First-principles data

Cu substituting for Co at the coincidence interface of B20 CoSi(001) with O-terminated α-quartz SiO2(0001), one solute atom per 1.54 nm², matched at 8:7 surface cells, rotated by 0°, SiO2 strained by 2.9% and 1.8% | r2SCAN (remark: not checked against measurements; an idealized interface, with no sites tried inside the SiO2; the partner has distorted; r2SCAN probably overstates its magnetism; the host has moments that may be an artifact; the interface was relaxed in a higher electronic state; the fracture surfaces are metastable; the conductor would break within itself first; the bare oxygen-rich face may have a lower form) | free surface segregation energy, bulk CoSi substitutional site → CoSi fracture surface (negative when surface-bound) -1.33 eV